Formula, Symmetry, Case, Functional, Remark, Result
single gas-phase pair of neutral Sn and Pt atoms, -, for the lowest-energy unrestricted determinant found, scalar-relativistic r²SCAN, -, N↑ − N↓ at 1 Å separation 2; N↑ − N↓ at 1.1 Å separation 2; N↑ − N↓ at 1.2 Å separation 2; N↑ − N↓ at 1.3 Å separation 2; N↑ − N↓ at 1.4 Å separation 2; N↑ − N↓ at 1.5 Å separation 0.00
the reaction H2* + I* → HI* + H* on Mo/N-terminated β-Mo2N(001), -, -, rev-vdW-DF2, not checked against measurements, energy of reaction with all species adsorbed separately 1.98 eV
polar Pca2₁ phase of ZrO₂ with 3.12 cat.% Ca and 3.12 cat.% Mo, -, "zero stress, single Zr₃₀CaMoO₆₄ SQS, homogeneous polarization switching via Pbcm, O ions crossing the cation planes", r²SCAN, not checked against measurements, "switching barrier Eb 140.1 meV per formula unit; end-point energy difference of the switching path (final minus initial) at fixed dopant arrangement -0.3 meV per formula unit; c-axis spontaneous polarization, half the polarization change on switching 71.2 μC/cm²"
Al adatom on Al-terminated D023 Al3Zr(110), -, "unreconstructed surface, lowest-energy termination", GGA-PBEsol, the same calculation in r2SCAN missed its lab check on pure metals' adatoms, "migration barrier along [1̄10] 0.80 eV; diffusion activation energy Q = E_f + Em along [1̄10], stoichiometric crystal at 300 °C 1.09 eV; migration energy perpendicular to [1̄10] 1.13 eV; Q⊥ (E_f + Em) for diffusion perpendicular to [1̄10], stoichiometric crystal at 300 °C 1.43 eV"
elementary step W(CO)₄* + * → W(CO)₃* + CO* on tetragonal WSi₂(112) with Si termination, -, -, harmonic transition-state theory on r²SCAN+rVV10//rev-vdW-DF2, "the same calculation in rev-vdW-DF2 missed its lab check on barriers; no saddle, as the path falls straight to the products", base-10 logarithm of the forward reaction rate constant in s⁻¹ at 200 °C 10.0; base-10 logarithm of the forward reaction rate constant in s⁻¹ at 300 °C 10.6; base-10 logarithm of the forward reaction rate constant in s⁻¹ at 400 °C 11.0; log10 of the reverse reaction rate per site in s⁻¹ at unit coverages and 300 °C 8.5
polar Pca2₁ phase of Hf₀.₅Zr₀.₅O₂ with 3.12 cat.% La and 3.12 cat.% Ta, -, "0 GPa, Hf₁₅Zr₁₅LaTaO₆₄ quasirandom supercell, single configuration", HSE, not checked against measurements, lattice constant a 5.272 Å; lattice constant b 5.063 Å; lattice constant c 5.090 Å
tetragonal SrTiO₃, -, "magnesium on the titanium site (Mg_Ti), charge -1, spin 1/2, about C1 symmetry, nucleus: O with 2 Ti at 1.88 to 2.03 Å and 2 Sr at 2.63 to 2.66 Å, 2.77 Å from the atom with the most spin", r²SCAN on HSE06 geometries, this charge is never the stable one; some of the distortion may be the host's own; in a test radical the isotropic part was over 25% off the all-electron value, ¹⁷O isotropic hyperfine coupling constant -2.97 MHz; b(¹⁷O) in A∥ = a + 2b -4.22 MHz
amorphous SiBCN with 8% H and one added Ru atom, -, "charge state +3, EF at midgap, averaged over the lowest-energy site of each cell", r²SCAN+rVV10 on r²SCAN geometries, not checked against measurements; the glass is a bond-switching model; the guest binds to a flaw of the glass in some cells; the glass settled further in some cells; charge or spin leaves the guest in some cells, E_sol (ref. bulk Ru) 3.78 eV; incorporation energy relative to an isolated Ru atom -2.89 eV
the gas-phase reaction RuCp2 + SiF(OSiH3)3 → RuCpF + Si(OSiH3)3(cyclo[CHCHCHCHCH]), -, second reactant: a molecular model of a fluoride; surface modeled: silica, transition-state theory with Eckart tunneling on r²SCAN-D4//ωB97X-D3(BJ), "not checked against measurements; in ωB97M-V at 300 °C it's limited by the products' separation, so only an upper bound", base-10 logarithm of the limiting high-pressure rate constant k∞ in cm³ molecule⁻¹ s⁻¹ at 100 °C -58.1; base-10 logarithm of the limiting high-pressure rate constant k∞ in cm³ molecule⁻¹ s⁻¹ at 200 °C -47.3; base-10 logarithm of the limiting high-pressure rate constant k∞ in cm³ molecule⁻¹ s⁻¹ at 300 °C -40.3; base-10 logarithm of the limiting high-pressure rate constant k∞ in cm³ molecule⁻¹ s⁻¹ at 400 °C -35.4
amorphous In-Zn oxide (In:Zn = 1:1), -, "O atom (bonded to 1 In and 2 Zn; to 1 In and 3 Zn without the defect; 2.97 Å from the defect) at an O vacancy (charge 0; the missing O was bonded to 3 In and 1 Zn; nearest metals In at 2.0 Å, In at 2.4 Å, Zn at 2.6 Å, In at 2.8 Å and Zn at 3.4 Å)", LAK on r²SCAN geometries, such values missed their lab check; a learned potential made the glass, C_Q (e²qQ/h) of ¹⁷O 3.92 MHz
clean Si(001)-(2×1) with a subsurface Ga atom under the reaction site, -, "reaction SiH3CH3(g) → SiH2CH3* + H* (dissociative adsorption) at the two atoms of one dimer (bare Si and bare Si), 2.36 nm² surface cell", transition-state theory on RPBE//r²SCAN+rVV10, r2SCAN+rVV10 missed its lab check on barriers, "log₁₀ of the rate of crossing the barrier from the gas, per free site, in s⁻¹, at p = 1 Torr and T = 400 °C -1.3; log₁₀ of the rate of crossing the barrier from the gas, per free site, in s⁻¹, at p = 1 Torr and T = 600 °C -0.5; log₁₀ of the rate of crossing the barrier from the gas, per free site, in s⁻¹, at p = 1 Torr and T = 800 °C 0.0; log₁₀ of the rate of crossing the barrier from the gas, per free site, in s⁻¹, at p = 1 Torr and T = 1000 °C 0.3"
CoSi₂, Fm3̄m, "freestanding 1.24-nm-thick (100)-oriented thin film, 9 atomic layers, Si-terminated on both sides, T = 300 K, transport along [011]", r²SCAN, not checked against measurements, width-normalized ballistic conductance at ΔEF = -0.2 eV 14.0 G₀/nm; width-normalized ballistic conductance at ΔEF = -0.1 eV 14.1 G₀/nm; width-normalized ballistic conductance at ΔEF = +0.1 eV 12.1 G₀/nm; width-normalized ballistic conductance at ΔEF = +0.2 eV 11.6 G₀/nm
the gas-phase ion-pair formation e⁻ + OsS → Os⁺ + S⁻ + e⁻, -, -, CCSD(T)//ωB97X-D3(BJ), "not checked against measurements; includes a large, rough spin-orbit shift", thermochemical threshold at 0 K 10.21 eV
m-HfO₂, -, "hydrogen interstitial paired with a hydrogen interstitial (Hᵢ–Hᵢ), total spin moment of 0 μB in the +2 charge state and 1 μB in the +1 charge state", HISS, one charge is never the lowest (negative U); the pair isn't bound at some charges; from an extrapolated curve; such values missed their lab check, "E(q = +1, Req of q = +2) − E(q = +1, Req of q = +1) 0.86 eV; Huang–Rhys factor on the q = +1 potential energy surface, starting from the q = +2 structure 22"
Ge-I, -, "lattice vacancy (v_Ge), at the measured lattice, charge -4, atom: Ge with 4 Ge at 2.50 to 3.09 Å, 2.0 Å from the defect", r²SCAN ΔSCF, such values missed their lab check; one k-point can split like atoms by about 0.3 eV, "EB(Ge 2p) − EB(Ge 2p, perfect crystal) -1.38 eV; initial-state component of the germanium 2p XPS chemical shift, referenced to the defect-free host -1.38 eV; final-state term of the Ge 2p CLS (referenced to the defect-free bulk) 0.00 eV"
β-Ga₂O₃, -, "lithium on the gallium site (Li_Ga), Ga sublattice position coordinated by 4 O atoms, mean separation 1.84 Å, total spin magnetization 3 μB (charge state +1), 2 μB (charge state 0), metastable state of the 0 defect", HSE, the spin is unsure, (0/+1) charge transition level above the VBM 1.10 eV; (0/+1) charge transition level below the CBM 3.11 eV